Calculated properties

Within HSE12, a film with its surfaces parallel to the (100) planes of EuTiO3Cl (about 9 Å thick, with S for the outermost O) is found to have a magnetic moment of 1.00 μB per atom.
Within DFT-PBEsol, Rb2ZnAsH (space group P21/m) is found to have a lowest optical phonon at the zone centre (negative if imaginary) of 43.44 cm⁻¹.
AgCu9 (space group Pmmm, No. 47) was studied in DFT-PBEsol, where its theoretical band gap equals 0.00 eV.
a Sc4PS4(1 1 0) slab (space group I4/m, No. 87) (5.8 Å film) was studied in DFT-r2SCAN, where its surface energy equals 1.15 J/m².
Within DFT-r2SCAN, Mg3BN3 (space group P4/mmm) is found to have a lattice constant a of 3.085 Å and a lattice constant c of 7.841 Å.
Within DFT-PBEsol, Mn2Ni4Au2N (space group I4/mmm, No. 139) (remark: not the ground state) is found to have a density of states within about 0.4 eV of the Fermi level of 0.666 states/eV per atom, a spin polarisation near the Fermi level of -18.22 % and a largest spin moment on one atom of 3.016 μB.
Within DFT-HSE06, the (10-11) surface of PdPt2Sb2 (space group R-3m) (10.3 Å film) is found to have a work function of 4.85 eV.
V2W (space group Fd-3m) was studied in DFT-HSE06, where its density of states within about 0.4 eV of the Fermi level equals 0.418 states/eV per atom.
ScVIr6 (space group P4/mmm, No. 123) was studied in SOGGA, where its theoretical band gap equals 0.00 eV.
Within DFT (LDA), a MgYAu2Zn2(11-20) slab (space group P-3m1, No. 164) (8.9 Å film) (remark: doubtful: it includes the strain energy of another functional's geometry) is found to have a surface energy of 1.67 J/m².
The (11-20) surface of Ga4AlAs4Sb (space group R3m) (8.1 Å film) was studied in DFT (LDA) (remark: doubtful: it includes the strain energy of another functional's geometry), where its surface energy equals 0.75 J/m².
Within r²SCAN-L, Sr substituting for Ag in α′-Ag3In (space group Pm-3m, No. 221) (1 in 24) (remark: doubtful: it includes the strain energy of another functional's geometry) is found to have a substitution energy of 0.01 eV.
Cu substituting for Pd in Mg4Pd3 (space group R-3, No. 148) (1 in 12) was studied in vdW-DF3-opt1 (remark: doubtful), where its density of states within about 0.4 eV of the Fermi level equals 0.376 states/eV per atom.
Within mBEEF, Ni substituting for Cu (site 2 of 2) in KCu2NbSe4 (space group Pm, No. 6) (1 in 8) (remark: doubtful: it includes the strain energy of another functional's geometry) is found to have a substitution energy of 0.23 eV.
A neutral Al vacancy (site 1 of 2) in Sc3Ga3Al2N8 (space group P-4) (32-atom cell, from the pure elements) was studied in AM05 (remark: doubtful: it includes the strain energy of another functional's geometry), where its formation energy equals 8.83 eV.
MoWS3 (space group Pm, No. 6) was studied in LAK, where its density of states within about 0.4 eV of the Fermi level equals 0.344 states/eV per atom.
Ge substituting for P (site 4 of 5) in In4Al4P5Sb3 (space group Pm) (1 in 10) was studied in DFT-r2SCAN (remark: doubtful), where its substitution energy equals 1.30 eV.
Mg2Zn3SSe4 (space group R3m, No. 160) was studied in DFT (LDA), where its electron effective mass equals 0.14 electron masses.
Within LDA+U, Cu substituting for S in SO3 (space group P21/c, No. 14) (1 in 8) is found to have a theoretical widest gap near the Fermi level of 3.978 eV and a theoretical gap between filled and empty levels of 0.304 eV.
Within SevenNet-0 (machine-learned potential), AgCuTl2Cl6 (space group I4/mmm) is found to have a lowest optical phonon at the zone centre (negative if imaginary) of -35.49 cm⁻¹.
Within DFT-HSE06, a Li3AcBi2(11-20) slab (space group P-3m1, No. 164) (7.1 Å film) is found to have an ionization energy of 4.15 eV.
Within DFT-r2SCAN, a Cd2HgS3(11-20) slab (space group P3m1, No. 156) (4.1 Å film) is found to have an ionization energy of 6.03 eV.
A neutral Au vacancy in Mg2AuAg (space group P4/mmm) (32-atom cell, from the pure elements) was studied in DFT-r2SCAN, where its formation energy equals 1.36 eV.
A 2D slab of GeI2 (space group P63mc, No. 186) (1 layer) was studied in MS0, where its electron effective mass equals 0.25 electron masses.
Within DFT-r2SCAN, Ta substituting for Hf (site 2 of 2) in Hf3Ti2N5 (space group I4/mmm, No. 139) (1 in 15) is found to have a density of states within about 0.4 eV of the Fermi level of 0.383 states/eV per atom.
Mn6Fe3Co2Ni (space group Cm, No. 8) was studied in DFT-HSE06, where its theoretical band gap equals 0.00 eV.
a SrCo2Sb2(1 0 1) slab (space group I4/mmm, No. 139) (12.0 Å film) was studied in PBEsol+DMFT, where its largest lasting moment of a d shell in the paramagnet equals 1.170 μB, its largest instantaneous moment of a d shell equals 1.628 μB and its mass enhancement of the quasiparticles equals 2.829.
The (100) surface of LaSeCl (space group Pnma) (7.5 Å film) was studied in DFT-r2SCAN, where its ionization energy equals 5.85 eV.
MnCo3Ga2 (space group Cmmm) was studied in DFT-PBEsol, where its magnetic moment equals 0.72 μB per atom.
Within DFT-HSE06, a KLiCrO4(1 0 0) slab (space group I-4, No. 82) (8.3 Å film) is found to have a surface energy of 0.23 J/m².
A neutral O vacancy (next to 3 Sc and 3 Zn) in Sc2Zn2O5 (space group P-3m1) (36-atom cell) was studied in DFT-HSE06, where its theoretical widest gap near the Fermi level equals 2.647 eV and its theoretical gap between filled and empty levels equals 2.647 eV.
a PdAu3Sn6(11-20) slab (space group P3m1, No. 156) (4.5 Å film) was studied in DFT-r2SCAN, where its surface energy equals 0.58 J/m².